At the r2SCAN+rVV10 with HSE06 band edges level, a V_Te center in ordered Mg₀.₅Cd₀.₅Te (space group #115) (in the growth that favours it most) (remark: further charges may be stable) shows an E_f(q = +2, E_F = E_VBM) of 0.02 eV, an E_f(q = +1, E_F = E_VBM) of 1.53 eV, an E_f(q = 0, E_F = E_VBM) of 2.12 eV, an E_f(q = -1, E_F = E_VBM) of 4.30 eV and an E_f(q = -2, E_F = E_VBM) of 6.43 eV.
According to r2SCAN with HSE06 band edges, O vacancy in Cd2(SO4)(OH)2 (space group C2/c) (site 8f at 0.18 0.13 0.8, in the growth that favours it most) (remark: further charges may be stable) has a formation energy (E_F = E_g/2) of 1.62 eV.
According to HSE, the Si_Ge-Si_Ge complex in diamond-cubic germanium (space group #227) has an E_bind (Si_Ge (q = 0) + Si_Ge (q = 0) → (Si_Ge-Si_Ge) (q = 0), positive = bound) of 0.00 eV.
According to r²SCAN, the Ba₃Nb₆Si₄O₂₆(0001) surface (space group #189) (6 O termination above 3 Nb, from the bulk band edges) has an ionisation energy of 8.38 eV.